crystal; case; theory; Si–Ge distance to the leaving group [Å]; magnitude of the imaginary vibrational frequency [cm-1]
the third transition state in the aqueous cleavage of the Si-Ge bond of Si(GeH3)(SiH3)(OH)-GeH3 (a cluster model of SiGe) by OH⁻; "3 further explicit waters, etchant at 1 mol/L, associative path; at this point: H transfer"; B3LYP-D4/C-PCM; 4.106; 1411